{"formula": "a-C:H (27 at.% H, density 2.692 g/cm³)", "xc": "r²SCAN+rVV10", "remark": "a learned potential made the glass", "hydrostatic stress (compression positive) [GPa]": 19}